First-principles data

crystal & symmetry & method & distance to the next valence band [eV] \\
\hline
Cl10 N1 Rb3 Ta2 & I4/mmm, No. 139 & r2SCAN+rVV10 & 0.00 \\
B1 Fr1 H4 & F$\bar{4}$3m, No. 216 & r2SCAN & 0.00 \\
Si2ON2 & Cmc21 & r2SCAN & 0.37 \\
C$_{11}$H$_9$ClN$_2$ & P$\bar{1}$, No. 2 & r2SCAN+rVV10 & 0.05 \\
C$_7$H$_{16}$F$_3$NO$_3$S & P$\bar{1}$, No. 2 & r2SCAN+rVV10 & 0.07 \\
C1 F2 Sc2 & P$\bar{3}$m1, No. 164 & r2SCAN+rVV10 & 0.00 \\
FrLiSnF6 & P312 & r2SCAN & 0.13 \\
Ca6As2PN & P21/c & r2SCAN+rVV10 & 0.00 \\